## PaSc3 in P-6m2
DFT (PBEsol) results
ρ_calc: 6.53 g cm⁻³
energy relative to competing phases: 26 meV/atom
electronic density of states at the Fermi level N(E_F): 1.74 per eV per atom

## CdHg5Sm3 in #193
DFT (r2SCAN) results
remark: 4f moments left out
magnetic moment: 0.0 μ_B/atom

## ordered Cd0.5Zn0.5Te0.25Se0.75 in #5
HSE06+D3 results
theoretical bandgap: 1.9 eV

## CaLiN in #62
r2SCAN+rVV10 results
theoretical bandgap: 1.9 eV

## MgHf3Pt2 in Fd-3m
DFT (r2SCAN) results
heat of formation: -0.8 eV per atom

## Sc5Si2Te2 in #64
DFT (r2SCAN) results
magnetic moment: 0.2 μ_B/atom

## Hf3Sc2N4 in #164, (10-13) slab
RPBE results
adsorption energy of intact CO (RPBE): -2.46 eV

## lithium monosilicide in #88
DFT (r2SCAN) results
ρ_calc: 1.87 g cm⁻³
energy relative to competing phases: -1 meV/atom
E_coh: 3.33 eV per atom
electronic density of states at the Fermi level N(E_F): 0.01 per eV per atom
measured: density = 1.852 g/cm³

## Ga8Cu7NaO16 in #12
r2SCANh results
V/N: 11 Å^3/atom

## Mn2K3O8 in #166
DFT (r2SCAN) results
remark: the magnetic order is undecided
largest atomic magnetic moment: 0.42 μ_B
μ_0M_s: 0.06 T
abs(P(E_F)): 100 %
ferromagnetic stabilization energy relative to the lowest competing magnetic order: 3 meV per magnetic atom

## SnBeP2 in #122, (101) slab
DFT (r2SCAN) results
γ_surf: 1.0 J/m^2

## Pt3ZnO6 in #65
DFT (r2SCAN) results
ρ_calc: 11.04 g cm⁻³
energy relative to competing phases: -34 meV/atom
E_coh: 4.38 eV per atom

## Tl3Co(NO2)6 in Fm-3
r2SCAN+rVV10 results
magnetic moment: 0.0 μ_B/atom

## ordered Hg0.5Cd0.5Te0.5S0.5 in #26
G0W0 with spin-orbit coupling results
theoretical bandgap: 0.6 eV

## VCu3Te2Se2 in #35
r2SCAN+rVV10 results
ρ_calc: 5.88 g cm⁻³
energy relative to competing phases: 2 meV/atom
E_coh: 3.86 eV per atom

## NbTiB3 in #63
DFT (r2SCAN) results
ρ_calc: 5.93 g cm⁻³
energy relative to competing phases: 19 meV/atom
E_coh: 6.93 eV per atom
electronic density of states at the Fermi level N(E_F): 0.15 per eV per atom

## ordered Cd0.2Zn0.8Se in #119, neutral missing Se atom
r2SCAN+rVV10 results
ΔM_tot per vacancy: 0.00 μ_B

## HfLaF7 in #4
DFT (r2SCAN) results
ρ_calc: 4.81 g cm⁻³
energy relative to competing phases: 27 meV/atom
E_coh: 6.07 eV per atom

## ordered Cd0.125Zn0.875InAlO4 in #42
r2SCANh results
heat of formation: -2.3 eV per atom

## V5W3O20 in P1
r2SCAN+U results
shear modulus G: 52 GPa
tensile modulus: 137 GPa

## La4SbTe7 in #115, (112) slab
DFT (r2SCAN) results
work function Φ: 4.1 eV

## GeAsSe in #52
r2SCAN+rVV10 results
minimum anti-site pair energy: 1.13 eV

## Ca16AgSi7O32 in Cm
DFT (r2SCAN) results
V/N: 14 Å^3/atom

## ScTi2N3 in P-3m1
DFT (r2SCAN) results
magnetic moment: 0.0 μ_B/atom

## TiAg3NaTe4 in #215
r2SCAN+rVV10 results
theoretical bandgap: 1.2 eV

## ZnAg2SiO4 in #7
HISS results
band gap calculated with HISS: 3.11 eV
theoretical HISS minimum direct gap minus fundamental gap: 0.09 eV

## ordered Mg0.2Cd0.8Se in #82, Ni in an interstitial position
the study of a defect (r2SCAN+rVV10, against HSE06's band edges) results
defect formation energy for a midgap Fermi level, minimized over the allowed atomic chemical potentials: 1.32 eV
midgap interstitial formation energy E_form relative to the elemental phase: 1.32 eV

## AgSbTe in #62
r2SCANh results
heat of formation: -0.1 eV per atom

## CuMnO2 in C2/m
r2SCANh results
magnetic moment: 0.0 μ_B/atom

## InGeTe3 in #162
hybrid DFT (HSE06) results
theoretical smallest valence-to-conduction band separation at the same k-point: 1.30 eV

## yttrium tetraboride in #127, (201) slab
DFT (r2SCAN) results
γ_surf: 2.1 J/m^2

## CaMoO3 in Pnma, (010) surface, on: anion
r2SCAN+U results
adsorption energy of atomic hydrogen on a surface anion: -0.86 eV